Simulation summary

## In1 Ni6 P1 [R-3m, #166]
r²SCAN results
magnetic moment: 0.00 μB/atom

## Bi8Ti4O21 [C2]
r²SCAN results
electron effective mass m_n* (density of states): 4.3 mₑ
N_c at 300 K: 2.3e+20 per cm³
energy of the next conduction band above the lowest one: 0.00 eV
m_h*: 5.2 mₑ
hole DOS mass m_dh: 7.0 mₑ
effective density of states at the valence band edge at 300 K: 4.7e+20 per cm³

## Ca1 O3 Sr2 [P-3m1, #164]
r²SCAN results
mean Sr Bader volume: 16.6 Å^3
mean Ca Bader volume: 12.3 Å^3
mean O Bader volume: 16.9 Å^3

## C8H18BBr2NO2 [P-1, #2]
r2SCAN+rVV10 results
energy above the convex hull: 169 meV/atom
crystal binding energy relative to isolated atoms: 4.20 eV per atom
density: 1.79 g cm⁻³

## C11H11FN2OS [P-1, #2]
r2SCAN+rVV10 results
cell volume per atom: 9.8 Å³/atom

## In3 Sr3 Zn2 [Cmcm, #63]
r²SCAN results
mean Sr Bader volume: 21.9 Å^3
mean Zn Bader volume: 26.2 Å^3
mean In Bader volume: 37.6 Å^3

## Mg3 Ni3 O8 Pt1 [R-3m, #166]
HSE results
calculated minimum direct energy gap: 4.33 eV
calculated fundamental gap including spin–orbit effects: 4.07 eV

## Mg1 Ni1 Rh1 Sc1 [P4mm, #99]
r²SCAN results
wavelength of the reflectance dip: 420 nm
minimum reflectance of the dip: 34 %